Simulation summary

Q: What does phonons alone in PBEsol, at 300 K give for full-Heusler GaVRu₂?
A: The 300 K mean free path of conduction electrons is 13.0 nm.

Q: What does phonons alone in PBEsol, at 300 K give for AuCu3-type Ga₃Lu?
A: The 300 K mean free path of conduction electrons is 8.7 nm.

Task: estimate the phonons alone in PBEsol, at 300 K result for Li2IrF [R-3m].
Answer: 300 K mean free path of conduction electrons 10.8 nm

Q: What does phonons alone in PBEsol, at 300 K give for InHf₃B [Pm3̄m, #221]?
A: The 300 K mean free path of conduction electrons is 3.9 nm.

Q: What does phonons alone in PBEsol, at 300 K give for Ti₂ZrO [Cmmm, #65]?
A: The 300 K mean free path of conduction electrons is 5.5 nm.

Q: What does phonons alone in PBEsol, at 300 K give for Bi₂Th [P4/nmm, #129]?
A: The 300 K mean free path of conduction electrons is 13.7 nm.

Q: What does phonons alone in PBEsol, at 300 K give for Sr₂N [R3̄m, #166]?
A: The 300 K mean free path of conduction electrons is 38.8 nm.

Task: estimate the phonons alone in PBEsol, at 300 K result for CaCu5-type Pt₅Sr.
Answer: 300 K mean free path of conduction electrons 8.3 nm

Q: What does phonons alone in PBEsol, at 300 K give for C15 Os₂Th?
A: The 300 K mean free path of conduction electrons is 2.7 nm.

Q: What does phonons alone in PBEsol, at 300 K give for Au₂Lu [I4/mmm, #139]?
A: The 300 K mean free path of conduction electrons is 20.2 nm.

Q: What does phonons alone in PBEsol, at 300 K give for Al₂CuRh [P4/mmm, #123]?
A: The 300 K mean free path of conduction electrons is 16.3 nm.

Task: estimate the phonons alone in r2SCAN, at 300 K result for ThTe [Pm-3m].
Answer: 300 K mean free path of conduction electrons 26.0 nm

Task: estimate the phonons alone in PBEsol, at 300 K result for OsV₂ [I4/mmm, #139].
Answer: 300 K mean free path of conduction electrons 10.5 nm

Q: What does phonons alone in PBEsol, at 300 K give for Al₂IrLi [Fm3̄m, #225]?
A: The 300 K mean free path of conduction electrons is 10.1 nm.

Task: estimate the phonons alone in PBEsol, at 300 K result for Sc2NiZn [Fm-3m].
Answer: 300 K mean free path of conduction electrons 4.2 nm

Q: What does phonons alone in r2SCAN, at 300 K give for SnTh [Fm3̄m, #225]?
A: The 300 K mean free path of conduction electrons is 21.7 nm.

Task: estimate the phonons alone in PBEsol, at 300 K result for CaNiN [P4/mmm].
Answer: 300 K mean free path of conduction electrons 32.7 nm

Q: What does phonons alone in PBEsol, at 300 K give for Co₂LuGe₂ [I4/mmm, #139]?
A: The 300 K mean free path of conduction electrons is 8.7 nm.

Task: estimate the phonons alone in PBEsol, at 300 K result for PtSr₂ [R3̄m, #166].
Answer: 300 K mean free path of conduction electrons 20.7 nm

Q: What does phonons alone in r2SCAN, at 300 K give for Al₂IrRh [Fm3̄m, #225]?
A: The 300 K mean free path of conduction electrons is 62.2 nm.

Task: estimate the phonons alone in PBEsol, at 300 K result for ZrGeSb [P4/nmm, #129].
Answer: 300 K mean free path of conduction electrons 10.2 nm

Task: estimate the phonons alone in PBEsol, at 300 K result for La2TeI2 [R-3m].
Answer: 300 K mean free path of conduction electrons 5.0 nm

Task: estimate the phonons alone in PBEsol, at 300 K result for In₃Cu₂Ba [P6/mmm, #191].
Answer: 300 K mean free path of conduction electrons 8.9 nm

Q: What does phonons alone in PBEsol, at 300 K give for B2 AlNi?
A: The 300 K mean free path of conduction electrons is 18.3 nm.